* a free-standing (101) film of 8 cation layers cut from polar orthorhombic (Pca21) ZrO2, polar axis c, in-plane lattice relaxed, with areas as cut, bare, faces named by its polarization as cut: r²SCAN+rVV10 (remark: not checked against measurements; the film left that phase as it relaxed, and what it became depends on the search; the k-mesh can miss a band edge) VBM depth below the vacuum level of the negative polar face 5.93 eV, electron affinity χ of the positively poled surface 1.89 eV, EA (negative polar face) 1.89 eV, calculated E_gap (counting any surface states) 4.04 eV
* a free-standing (010) film of 5 cation layers cut from monoclinic (P21/c) HfO2, bare: HSE06 on r²SCAN+rVV10 geometries (remark: not checked against measurements; the k-mesh can miss a band edge) ionisation energy (mean of both faces) 8.98 eV, depth of the conduction band minimum below the vacuum level, averaged over both faces 3.97 eV
* freestanding (-111)-oriented monoclinic ZrO2 (P21/c) thin film with a thickness of 6 cation layers, with 2 H2O taken up on each face, doped with 1 Ti for Zr per 44 Å² cell, dopants in the outermost cation layer: r²SCAN+rVV10 (remark: not checked against measurements; sensitive to the arrangement of H; the k-mesh can miss a band edge) IE (dopant-side face) 6.37 eV, far-side ionization potential (IP) 6.62 eV, dopant-side electron affinity 2.71 eV, electron affinity χ on the far side of the film 2.96 eV, calculated E_gap (counting any surface states) 3.66 eV
* a free-standing (101) film of 6 cation layers cut from tetragonal (P42/nmc) Hf0.5Zr0.5O2, indexed on a 3.6 × 3.6 × 5.2 Å cell, Hf and Zr in alternate planes, bare, doped with 1 Y for Hf and 1 interstitial H per 45 Å² cell, dopants in the outermost cation layer: r²SCAN+rVV10 (remark: not checked against measurements; the k-mesh can miss a band edge) IE (dopant-side face) 5.80 eV, far-side ionization potential (IP) 7.15 eV, dopant-side electron affinity 1.44 eV, electron affinity χ on the far side of the film 2.79 eV, calculated E_gap (counting any surface states) 4.36 eV
* slab model of the orthorhombic Pca21 Hf0.5Zr0.5O2 (100) surface (free-standing, 6 cation layers), c-axis polar, Hf and Zr planes alternating, (1×2) cell, no adsorbates, 2 Lu substituted for Hf and 1 O vacancy in each 51 Å² cell, dopants in the first cation layer at the face of lower vacuum level before doping: one-shot HSE06 on r²SCAN+rVV10 orbitals and geometries (remark: not checked against measurements; the doped film is only metastable; the k-mesh can miss a band edge; 4f levels left out) IE at the face with the higher vacuum level in the undoped film 8.36 eV, ionization energy of the face with the lower pre-doping vacuum level 7.49 eV, electron affinity at the face with the higher vacuum level before doping 3.61 eV, electron affinity at the face with the lower vacuum level before doping 2.74 eV, calculated E_gap (counting any surface states) 4.75 eV
* a free-standing (001) film of 6 cation layers cut from monoclinic (P21/c) ZrO2, 2×1 cell, bare, doped with 2 Y for Zr and 1 O vacancy per 54 Å² cell, dopants in the second cation layer: r²SCAN+rVV10 (remark: not checked against measurements; includes a lasting rearrangement of the host; the k-mesh can miss a band edge) IE (dopant-side face) 7.54 eV, far-side ionization potential (IP) 8.11 eV, dopant-side electron affinity 3.33 eV, electron affinity χ on the far side of the film 3.90 eV, calculated E_gap (counting any surface states) 4.21 eV
* slab model of the orthorhombic Pca21 Hf0.5Zr0.5O2 (101) surface (free-standing, 8 cation layers), c-axis polarization, plane-by-plane Hf/Zr alternation, 1×2 surface supercell, 1 extra O²⁻ on the positive surface and as many missing from the negative surface per 74 Å²: r²SCAN+rVV10 (remark: not checked against measurements; the k-mesh can miss a band edge) ionization potential E_vac − E_VBM at the positively polarized surface 6.75 eV, VBM depth below the vacuum level of the negative polar face 6.06 eV, electron affinity χ of the positively poled surface 2.79 eV, EA (negative polar face) 2.10 eV, calculated E_gap (counting any surface states) 3.95 eV
* freestanding (001)-oriented antipolar Pbca ZrO2 thin film with a thickness of 6 cation layers, indexed on a 10.1 × 5.3 × 5.1 Å cell, clean surfaces, 1 Si substituting for Zr per 53 Å² cell, dopants in the central layers: r²SCAN+rVV10 (remark: not checked against measurements; the k-mesh can miss a band edge) depth of the valence band maximum below the higher of the two surface vacuum levels 6.90 eV, surface ionization potential on the side where the vacuum level lies lower 6.65 eV, higher-vacuum-level-side electron affinity 3.14 eV, electron affinity relative to the lower of the film's two vacuum levels 2.88 eV, calculated E_gap (counting any surface states) 3.77 eV
* a free-standing (010) film of 6 cation layers cut from polar orthorhombic (Pca21) Hf0.5Zr0.5O2, polar axis c, Hf and Zr in alternate planes, 2×1 cell, bare, doped with 1 La for Hf and 1 interstitial H per 53 Å² cell, dopants in the middle layers: r²SCAN+rVV10 (remark: not checked against measurements; the doped film is only metastable; includes a lasting rearrangement of the host; the k-mesh can miss a band edge) depth of the valence band maximum below the higher of the two surface vacuum levels 8.17 eV, surface ionization potential on the side where the vacuum level lies lower 7.74 eV, higher-vacuum-level-side electron affinity 4.37 eV, electron affinity relative to the lower of the film's two vacuum levels 3.94 eV, calculated E_gap (counting any surface states) 3.80 eV
* free-standing rutile (P42/mnm) TiO2(110) slab with 6 cation layers, 2×1 supercell, non-passivated, 2 Al_Ti and 1 V_O in each 38 Å² cell, dopants placed in the interior (middle) layers: one-shot HSE06 on r²SCAN+rVV10 orbitals and geometries (remark: not checked against measurements; the k-mesh can miss a band edge) depth of the valence band maximum below the higher of the two surface vacuum levels 8.38 eV, surface ionization potential on the side where the vacuum level lies lower 8.04 eV
* (001) slab in vacuum with 10 cation layers cleaved from bulk α-PbO2-type GeO2 (space group Pbcn), hkl relative to a 4.3 Å × 5.3 Å × 4.8 Å cell, unpassivated: one-shot HSE06 on r²SCAN+rVV10 orbitals and geometries (remark: this method missed its lab check; the k-mesh can miss a band edge) mean bulk-based ionization potential (IP) of the top and bottom surfaces 9.93 eV
* a free-standing (-111) film of 6 cation layers cut from monoclinic (P21/c) ZrO2, 2×1 cell, bare, doped with 2 La for Zr and 1 O vacancy per 89 Å² cell, dopants in the outermost cation layer: one-shot HSE06 on r²SCAN+rVV10 orbitals and geometries (remark: not checked against measurements; the k-mesh can miss a band edge) IE (dopant-side face) 6.85 eV, far-side ionization potential (IP) 7.60 eV, dopant-side electron affinity 1.77 eV, electron affinity χ on the far side of the film 2.52 eV, calculated E_gap (counting any surface states) 5.08 eV